First-principles data

| formula | space group | theory | result |
|---|---|---|---|
| NaPb2Zn2V3O12 | No. 142 | r2SCAN+U | computed lowest direct bandgap 2.76 eV |
| Tl2SrF4 | No. 139 | rev-vdW-DF2 | formation energy from the elements -2.76 eV per atom |
| Ga3AlTeSe3 | No. 156 | r2SCAN+D4 | compression modulus 29 GPa |
| sulvanite-type copper vanadium telluride | No. 215 | r2SCAN | net magnetization 0.00 μB/atom |
| copper titanate | No. 9 | r2SCAN+U | shear modulus μ 54 GPa; Young modulus 146 GPa |
| Li2CuNi7TiO11 | No. 1 | r2SCAN | shear modulus μ 74 GPa; Young modulus 195 GPa |
| Li2CrO3 | No. 15 | r2SCAN+U | highest magnetic moment on any atom 1.57 Bohr magnetons; magnetization 0.00 T; ferromagnetic stabilization energy relative to the lowest competing magnetic order -2 meV per magnetic atom |
| Li3Nb5O14 | R3 | HSE06 | computed lowest direct bandgap 4.72 eV; computed SOC-corrected band gap 4.72 eV; D_calc 4.74 g cm⁻³; formation energy ΔEcp relative to the most competing phases 28 meV atom⁻¹ |
| BeSc2S4(310) slab | No. 227 | r2SCAN | surface energy per unit area 0.69 J/m^2 |
| Ba2BiAlTe2Se3 | Pnma | Meep, on r2SCAN with the gap of HSE06 | wire-grid polarizer extinction ratio at 248 nm 47.5 dB; pass-axis transmittance of the wire grid at 248 nm 42 % |
| Ni2Cr2Ge2O9 | P-3c1 | r2SCAN+U | highest magnetic moment on any atom 2.30 Bohr magnetons; magnetization 0.00 T; ferromagnetic stabilization energy relative to the lowest competing magnetic order -86.7 meV per magnetic atom |
| Ta3N2 | No. 167 | r2SCAN | compression modulus 316 GPa |